With PBEsol, we obtain for NiAs-type PtSb (P63/mmc, no. 194) (starting from the P63/mmc structure) an elastic constant C13 of 104.5 GPa, an elastic constant C33 of 262.3 GPa, an elastic constant C44 of 29.83 GPa, a Poisson's ratio (Hill average) of 0.385, a longitudinal speed of sound in a polycrystal of 3.854 km/s and a transverse speed of sound in a polycrystal of 1.667 km/s.
Calculations on NbTaSi2 (P4/mmm) (on the lattice of HfTaSi2) with r2SCAN yield an elastic constant C13 of 41.21 GPa, an elastic constant C33 of 313.5 GPa, an elastic constant C44 of 39.98 GPa, a Poisson's ratio (Hill average) of 0.281, a longitudinal speed of sound in a polycrystal of 5.335 km/s and a transverse speed of sound in a polycrystal of 2.942 km/s.
With PBEsol, we obtain for trigonal Al3P2As (P3m1, no. 156) (using the Ga3P2As cell parameters) an elastic constant C13 of 49.11 GPa, an elastic constant C33 of 164.2 GPa and an elastic constant C44 of 38.17 GPa.
With PBE+D3, we obtain for tetragonal ordered AlAs0.5Sb0.5 (P-4m2, no. 115) an elastic constant C13 of 44.24 GPa, an elastic constant C33 of 90.39 GPa, an elastic constant C44 of 43.73 GPa, a Poisson's ratio (Hill average) of 0.260, a Vickers hardness (empirical estimate) of 5.149 GPa and a longitudinal speed of sound in a polycrystal of 5.154 km/s.
Calculations on trigonal HgBe3S2Se2 (P3m1, no. 156) with PBEsol yield an elastic constant C13 of 41.90 GPa, an elastic constant C33 of 182.9 GPa, an elastic constant C44 of 35.05 GPa, a Poisson's ratio (Hill average) of 0.273, a longitudinal speed of sound in a polycrystal of 4.971 km/s and a transverse speed of sound in a polycrystal of 2.777 km/s.
Calculations on tetragonal ordered Hf0.5Zr0.5N (P4/mmm, no. 123) with r2SCAN yield an elastic constant C13 of 117.4 GPa, an elastic constant C33 of 591.5 GPa, an elastic constant C44 of 128.1 GPa, a Poisson's ratio (Hill average) of 0.253, a longitudinal speed of sound in a polycrystal of 6.867 km/s and a transverse speed of sound in a polycrystal of 3.946 km/s.
Calculations on rhombohedral ordered GaTe0.5Se0.5 (R3m, no. 160) with PBE+D3(BJ) yield an elastic constant C13 of 12.38 GPa, an elastic constant C33 of 35.39 GPa, an elastic constant C44 of 12.07 GPa and a Poisson's ratio (Hill average) of 0.235.
With PBEsol, we obtain for trigonal ZnSnSSe (P3m1, no. 156) an elastic constant C13 of 9.23 GPa, an elastic constant C33 of 20.17 GPa, an elastic constant C44 of 8.29 GPa, a Poisson's ratio (Hill average) of 0.246, a longitudinal speed of sound in a polycrystal of 3.030 km/s and a transverse speed of sound in a polycrystal of 1.759 km/s.